Simulation summary

## Ti2Rh2Co3Ni (Fmmm)
hybrid DFT (HSE06) results
D(E) averaged from about 0.2 eV below to about 0.2 eV above E_F: 0.332 states/eV per atom